Computed values

formula  case  functional  remark  band position (harmonic approximation) [cm^-1]
α-cristobalite SiO2(101) with 4.9 single silanols per nm²  band of the bend of OH bonded to Hf and Si (one mode per cell) at the reacting site before the step O-HfCl3* + H2 → O-HfHCl2* + HCl (earlier: HfCl4 binds at O-H and loses Cl as HCl), 1.6 nm² cell  HSE06-D3(BJ)  such values missed their lab check in r2SCAN+rVV10  1129